Within rev-vdW-DF2, SiHI2 adsorbed on Ni-terminated δ-Ni2Si(100) (axes b < a < c) precovered with 5.7 CO per nm² (1.05 nm² cell) (remark: the layer rearranges into a higher form than its reference, and a lower one may exist) is found to have a shortest bond from adsorbate I to surface Ni of 2.57 Å, a shortest bond from adsorbate Si to surface Ni of 2.29 Å, a shortest bond from adsorbate Si to surface Si of 2.93 Å, a longest I-Si bond length within the adsorbate of 2.67 Å and a Si-H bond length within the adsorbate of 1.49 Å.